DFT results

cubic boron nitride (at a pressure of 4 GPa) was studied in RPBE, where its reciprocal of the direction-averaged inverse hole effective mass equals 0.533 m0.